r2SCAN on HSE06 geometries gives the Pt interstitial in α-Al$_{2}$O$_{3}$ in R$\bar{3}$c (charge +1, spin 1/2, about C1 symmetry, nucleus: Pt with 5 O at 2.02 to 2.31 Å and 1 Al at 2.19 Å, part of the defect and with the most spin) (remark: transition-metal guests' couplings missed their lab check; the orbital term is left out, and may be large; in a test radical the isotropic part was over 25% off the all-electron value) an axial hyperfine parameter b for platinum-195 (defined by A∥ = a + 2b) of -277 MHz.